DFT (r2SCAN) gives Ga4GeSiS4 (R3m) a formation energy from the elements of -0.6 eV per atom.
DFT (r2SCAN) predicts that Ir2S3 (iridium sesquisulfide) (Pbcn) has a formation energy from the elements of -0.5 eV per atom. Experimentally, it has a formation enthalpy of -234 kJ/mol.